We ran r2SCAN on a Ga atom (bonded to 5 O at 1.83 to 1.98 Å) in amorphous In-Ga oxide (In:Ga = 1:1) (defect-free, quenched sample 6) (remark: such values missed their lab check; a learned potential made the glass) and found that its quadrupole interaction constant C_Q of the ⁷¹Ga nucleus is 28.0 MHz and its electric field gradient asymmetry parameter is 0.60.

When a Ga atom (with a share of the trapped electrons; neighbours O at 1.96, 2.01 and 2.03 Å; nearest metal Ga at 3.11 Å; 1.55 Å from the defect) at an O vacancy (charge 0; the missing O was bonded to 1 In and 3 Ga; nearest metals Ga at 1.5 Å, Ga at 2.0 Å, Ga at 2.4 Å, In at 2.5 Å and Ga at 3.2 Å) in amorphous In-Ga-Zn-O (In:Ga:Zn = 1:4:1) is calculated with r2SCAN (remark: a learned potential made the glass), the s-electron gain inside the atomic sphere vs. the same atom with no defect is 0.20.

When a single Sb adatom at a B step (with a triangular microfacet) of Ir(111) is calculated with transition-state theory on PBEsol with r2SCAN+rVV10's prefactor (remark: the same calculation in r2SCAN+rVV10 missed its lab check on barriers), the Γ_edge per path for hops along the step foot at 25 °C is 3.2 s⁻¹, the Γ_edge per path for hops along the step foot at 100 °C is 710 s⁻¹, the Γ_edge per path for hops along the step foot at 250 °C is 330000 s⁻¹ and the Γ_edge per path for hops along the step foot at 400 °C is 1e+07 s⁻¹.

We ran r2SCAN+rVV10 on a C atom (bonded to 3 H and C; 3.3 Å above the adsorbate-free surface's top heavy atom) of intact adsorbed acetylacetone (enol) on hydroxylated α-Al2O3(1-102) surface with 4.1 terminal and 4.1 bridging OH groups per nm² (adsorbed at an areal density of 0.82/nm²) (remark: at best metastable, as a reacted form is lower) and found that its bonded C–H distance is 1.09 Å and its internuclear distance of the carbon-carbon bond is 1.49 Å.

When an Al atom (in C2H6Al; bonded to 2 C, and to 2 O of the surface) of the adsorbed product of the step O-H* + AlMe3 → O-AlMe2* + CH4 on hydroxylated hexagonal La2O3(0001), with 10.0 OH per nm² (coverage 0.83 per nm²) is calculated with PBEsol ΔSCF on r2SCAN+rVV10 geometries (remark: not checked against measurements; one of several forms of this termination; the surface is metastable, as it has a lower form; the product may have lower forms; a little less sure, as it converged slowly), the Al 2p3/2 CLS (ref. Al bonded to 3 C in TMAl gas) is -3.18 eV.

We ran rev-vdW-DF2 on the band of the O-H stretch of weakly hydrogen-bonded OH bonded to three Zn (one mode per cell) at the reacting site after the step O-H* + MoO2Cl2 → O-MoO2Cl* + HCl on hydroxylated wurtzite ZnO(0001), with 5.6 bridging OH per nm² (1.1 nm² cell) (remark: such values missed their lab check in r2SCAN+rVV10; the slab has an unscreened polarization field; the product may have lower forms) and found that its vibrational frequency in the harmonic approximation is 3651 cm-1.

When the reaction Rh(EtCp)(cod)* → Rh(cyclo[CCH2CH2CHCHCH2CH2CH])(EtCp)* + H* on Rh(211) precovered with 1.1 (EtCp) per nm² (1.78 nm² cell, cod: 1,5-cyclooctadiene) is calculated with r2SCAN+rVV10//rev-vdW-DF2 (remark: the same calculation in rev-vdW-DF2 missed its lab check on clean surfaces' barriers; DFT didn't follow the whole path; the slab's lower magnetic state isn't used), the transition-state energy referenced to the vapour-phase reactant is -2.92 eV.

We ran optB88-vdW//rev-vdW-DF2 on MoO2Br2* → MoOBr2* + O* on Mo(321) precovered with 7.2 CH3/nm² (1.11 nm² of surface per periodic cell) (remark: the same calculation in rev-vdW-DF2 missed its lab check on clean surfaces' barriers; the layer rearranges into a higher form than its reference, and a lower one may exist; the barrier may be too high, as the path starts above the reactants' lowest state; the search may have missed a lower arrangement of the layer) and found that its activation energy (Ea) relative to the adsorbed reactant state is 0.98 eV.

When Zn at the Ga position next to Te at the P position in zinc-blende gallium(III) phosphide (space group F-43m, no. 216) (charge 0, atom: Ga with 3 P at 2.34 Å and 1 Te at 2.61 Å, 2.6 Å from the defect) is calculated with HSE06 ΔSCF on r2SCAN geometries (remark: such values missed their lab check, which had only other elements; one k-point can split like atoms by about 0.3 eV), the Ga 2p binding energy shift with respect to the pristine bulk is 0.22 eV.

When Pt at the Mo position in molybdenum monocarbide (space group P-6m2, no. 187) (chemical potentials bounded by the elemental phases or spontaneous vacancy formation, competing compounds not considered) is calculated with optB86b-vdW on r2SCAN geometries (remark: not checked against measurements), the Pt impurity formation energy in the Mo-rich limit, referenced to bulk Pt is 2.80 eV and the Pt impurity formation energy in the C-rich limit, referenced to bulk Pt is 2.35 eV.

We ran r2SCAN on r2SCAN+rVV10 geometries on an isolated slab with 8 metal-atom layers built from bulk ferroelectric Pca21 Hf0.5Zr0.5O2 in the (101) orientation (spontaneous polarization along c, Hf/Zr/Hf/Zr plane sequence, top and bottom surfaces each with 3 HCl added per 37 Å²) (remark: not checked against measurements; it may have no barrier to the lower form; sensitive to the arrangement of H; only metastable) and found that its vacuum-level shift on going from the negatively to the positively polarised face is -0.50 eV.

We ran rev-vdW-DF2 on the cyclo[C(CH2)CCHCHCH]* → cyclo[C(CH)CCHCHCH]* + H* step on ZrSi2(021) (Si termination, axes c < a < b) (remark: the barrier may be far too high, as the path may not begin at the reactant's lowest pose) and found that its C-H bond length in the transition state (breaking bond) is 1.78 Å, its magnitude of the imaginary vibrational wavenumber at the saddle point, slab kept rigid is 978 cm-1, its total net Bader charge of the adsorbed species in the TS geometry is -2.06 e and its ZPE difference between transition state and initial state is -0.19 eV.

When vacancy-mediated Pd diffusion in Ru2Al3 (space group I4/mmm, no. 139) (begun from Pd on an Al site and an Al vacancy, lowest pair configuration with Pd relocated to an Ru site) is calculated with optB86b-vdW on r2SCAN geometries (remark: not checked against measurements; an upper bound; activation energies built on it missed their lab check), the barrier to migration parallel to the (001) plane is 1.23 eV, the upper-bound activation energy for migration in three dimensions is 2.75 eV and the E_saddle,max (solute hops) − E_min (solute–vacancy pair) is 0.42 eV.

When the band of the symmetric C-H stretch of CH3 bonded to Si (3 modes per cell) at the reacting site after the step SiMe3(NMe2) → SiMe3* + NMe2* on Ru(0001) covered by a quarter monolayer of hcp-hollow O in a (2×2) structure (cell covering 1.0 square nanometres) is calculated with PBEsol (remark: not checked against measurements; the product may have lower forms), the IIR per cell (E ⊥ surface) is 3.9 km/mol.

When the reaction O-GeMe3* + H → O-GeMe2* + CH4 (ligand's removal by a hydrogen atom; following O-H* + GeMe4 → O-GeMe3* + CH4; the grafted Ge is bonded to one O of the surface) on α-cristobalite SiO2(101) with 4.9 single silanols per nm² (1.63 nm² cell) is calculated with RPBE//r2SCAN+rVV10 (remark: not checked against measurements), the barrier height ΔE‡ referenced to the adsorbed reactant state is 0.42 eV, the energy of the transition state with respect to the infinitely separated reactants is 0.57 eV, the back-reaction barrier from the surface-bound products is 1.90 eV and the overall barrier Eb (biggest climb from any state to a downstream state, up to and including desorption) is 0.57 eV.

We ran r2SCAN on Zr at the Al position next to C at the N position in wurtzite aluminium nitride (most favourable atomic arrangement for each defect charge) (remark: not checked against measurements) and found that its lowest eigenvalue of the elastic dipole tensor in charge state +1, with the Fermi level at the VBM (positive for lattice expansion) is 13.2 eV, its elastic dipole tensor, middle principal component, q = +1, EF at VBM, positive if the defect expands the lattice is 16.3 eV and its highest principal component of the elastic dipole tensor, P_max (charge state +1, Fermi level at the valence band maximum, positive for expansion of the host) is 16.3 eV.

We ran rev-vdW-DF2 on tetragonal MoSi2(110)/graphene-bilayer coincidence interface with P replacing Si (area per solute 0.71 nm², commensurate at 4:13 surface cells, twist angle of 13.9°, in-plane strains of 2.1% and 1.8% in the graphene) (remark: the same calculation in r2SCAN missed its lab check; an idealized interface, with no sites tried inside the graphene) and found that its solute-induced change in the work of separation per solute atom in the Rice-Wang model, solute on the MoSi2 side after fracture (negative = embrittling) is 0.01 eV.

When the band of the Al-O stretch of O bonded to Al, Ga and In (mixed with the Ga-O stretch of O bonded to Al, Ga and In; the higher in wavenumber of 2 such; one mode per cell) at the reacting site after the step O-H* + O-AlMe2* → (O)2AlMe* + CH4 (earlier: AlMe3 monomer binds at O-H and loses Me as CH4) on amorphous InGaZnO4 surface with 6.9 OH groups per nm² (cell covering 1.2 square nanometres) is calculated with r2SCAN+rVV10 (remark: such values missed their lab check in r2SCAN+rVV10; one small patch, and a learned potential made the glass; noisy force constants; the product may have lower forms), the vibrational frequency in the harmonic approximation is 777 cm-1 and the harmonic wavenumber with deuterium substituted for hydrogen is 770 cm-1.

When an ordered monolayer of the alcohol C10H5F17O (R-OH → RO* + H*, R = 1H,1H,2H,2H-perfluorodecyl, H* on a surface anion) on bare tetragonal SrTiO3(001), SrO-ended (3.3 molecules/nm², 1 per cell) is calculated with BEEF-vdW on rev-vdW-DF2 geometries (remark: not checked against measurements), the SAM formation energy per molecule vs the unfunctionalized surface and gas-phase precursor (negative if exothermic) is -1.95 eV.

When an O atom (bonded to 2 In and 1 Ga; to 1 In, 1 Ga and 2 Zn without the defect; 2.87 Å from the defect) at an O vacancy (charge +2; the missing O was bonded to 2 In, 1 Ga and 1 Zn; nearest metals Ga at 1.6 Å, Zn at 2.1 Å, In at 2.6 Å, In at 2.8 Å and Zn at 3.4 Å) in amorphous In-Ga-Zn-O (In:Ga:Zn = 2:1:2) is calculated with r2SCAN (remark: such values missed their lab check; a learned potential made the glass), the ¹⁷O quadrupole coupling constant (C_Q) is 5.21 MHz and the electric field gradient asymmetry parameter is 0.77.

We ran RPBE//r2SCAN+rVV10 on the etch step (*Ge)(*GeH)2Ge(NH2) + HF(g) → (*Ge)(*GeH)GeF(NH2) + *GeH2 (HF breaking the Ge-Ge chain bond) on hydrogen-terminated germanium (110) with one Ge-H bond per top-layer atom (computational cell spanning 1.36 nm² in the surface plane) (remark: not checked against measurements) and found that its binding energy of the reactant to the surface (negative if bound) is -0.42 eV, its energy change on forming the product from the separated reactants is 1.28 eV and its reaction energy at the most favourable site found (product relative to separated reactants) is 1.11 eV.

When an isolated slab with 3 metal-atom layers built from bulk ferroelectric Pca21 HfO2 in the (111) orientation (polarization along c, fluorine substituted for oxygen 2:1 on both surfaces, 4 O replaced per surface per 45 Å² cell) is calculated with HSE06 on r2SCAN+rVV10 geometries (remark: not checked against measurements), the parent-crystal ΔE vs. bulk monoclinic (P21/c) is 72.4 meV per cation.

When the reaction N-GaMe2* + NH3 + NH3 → N-GaMe(NH2)* + CH4 + NH3 (co-reactant's ligand exchange; following N-H* + GaMe3 → N-GaMe2* + CH4; the grafted Ga is bonded to one N and one NH2 of the surface) on β-Si3N4(0001) with NH2 at 6.0 × 10¹⁴ cm⁻² and NH at 6.0 × 10¹⁴ cm⁻² (calculated in a cell of 1.50 square nanometers) is calculated with HSE06-D3(BJ)//r2SCAN+rVV10 with a ωB97M-V cluster correction (remark: not checked against measurements), the E_ads of both molecules co-adsorbed before reaction, negative when bound is -0.78 eV and the reaction energy from isolated reactants to adsorbed products (before desorption) is -0.79 eV.

We ran TASK on r2SCAN geometries on InAlP2 (P-4m2) with Sn on 3.12% of the Al sites (3.4×10²⁰ cm⁻³) (ordered alloy, periodic array of neutral dopants, at the undoped r2SCAN lattice, no spin-orbit coupling) (remark: not checked against measurements) and found that its calculated average energy above Ev of the dopant-induced gap band in the majority-spin channel is 2.13 eV, its calculated energy of the in-gap impurity band bottom in the majority-spin channel with respect to the valence band edge is 1.95 eV, its calculated E_top − E_VBM of the majority-spin in-gap impurity band is 2.19 eV, its majority-spin in-gap impurity band (IB) filling factor is 98 %, its dopant (Sn) contribution to the spin-majority defect band in the gap is 30 % and its weight on the first coordination shell of Sn of the majority-spin impurity band (IB) within the bandgap is 50 %.

When the Si in-diffusion saddle point for the mixed Al–Ru termination of RuAl(110) (1.3 Si/nm², most stable surface site ↔ most stable subsurface site at 2.15–4.3 Å depth) is calculated with rev-vdW-DF2 (remark: the saddle leads to a state with a displaced host atom), the lower of the two Si vibrational frequencies perpendicular to the path (host atoms fixed) is 417 cm-1 and the Si local vibrational mode (LVM) frequency, higher of two normal to the migration path, host frozen is 505 cm-1.

When Mo/1T-ZrS2 monolayer (single adatom) is calculated with HSE06+D3(BJ)//r2SCAN+rVV10 (remark: the same calculation in r2SCAN+rVV10 missed its lab check on metal adatoms), the E_ads (vs. isolated atom, negative = bound) is -3.782 eV.

We ran r2SCAN on S trapped at a vacancy of Ni in Ni3Si (space group Pm-3m) (S next to 11 Ni and 1 Si, one Si atom moved from its own site to a site of Ni) (remark: rough, from a coarse k-mesh) and found that its relaxation volume is 4.3 Å3.

When the N self-interstitial next to P at the N position in wurtzite gallium(III) nitride (charge 0, spin 1/2, about Cs symmetry, nucleus: Ga with 3 N at 1.92 to 1.93 Å and 1 P at 2.17 Å, 2.17 Å from the atom with the most spin) is calculated with DD-PBE0 on HSE06 geometries (remark: the isotropic part lacks core polarization), the ⁶⁹Ga isotropic hyperfine coupling is -56.8 MHz and the ⁶⁹Ga anisotropic hyperfine parameter b (A∥ = a + 2b) is -3.73 MHz.

When Zr substituting for one Ir atom at a depth of 0.6 Å in Si-terminated IrSi(011) (c > a > b cell setting, Zr does not stay on the site when relaxed) is calculated with RPBE on rescaled rev-vdW-DF2 geometries (remark: the same calculation in rev-vdW-DF2 missed its lab check on pure metals; reference state: a whole plane shifted sideways, so it may depend on the slab's size), the segregation energy relative to the equivalent site 3.5 Å below the surface (negative if this site is favored) is -0.09 eV.

When vacancy-mediated Na diffusion in IrAl (space group Pm-3m, no. 221) (substituting for Al, as a complex with a vacant Al site) is calculated with r2SCAN, the net atomic charge of Na from Bader analysis, lowest-energy state is 0.76 e, the magnetic moment of the sodium atom in the minimum-energy configuration is 0 μ_B, the defect-induced volume change upon relaxation, lowest-energy state is -5.4 Å3, the nearest sodium-iridium separation in the lowest-energy state is 2.67 Å and the nearest sodium-aluminum separation in the lowest-energy state is 2.95 Å.

We ran r2SCAN on interstitial Pt at the Frank partial of interstitial type in Si (space group Fd-3m) (Burgers vector 1/3⟨111⟩, line along ⟨110⟩, fault plane (111), core structure: 5/7 ring, with every atom fourfold, one defect per 15.4 Å of line) and found that its shortest interatomic distance to Pt at the core in charge state 0 is 2.32 Å, its Löwdin charge on Pt at the dislocation core in charge state 0 is 0.36 e, its distance r from the core center, most stable site, charge state 0 is 2.2 Å and its ΔV/V (Voronoi) of its most favorable site in the clean core (q = 0) is 2.5 %.

When TiO2:W (rutile, 2 W_Ti and 1 V_Ti in 16 formula units) (lowest arrangement found, stress-free, space group Fmmm, the ideal rutile cell's axes a ≤ b) is calculated with LDA (remark: not checked against measurements; functionals disagree on whether it's polar; undoped rutile TiO2 comes out much too soft; includes local shifts around the defects), the formal-charge ionic polarization is 0.0 μC/cm².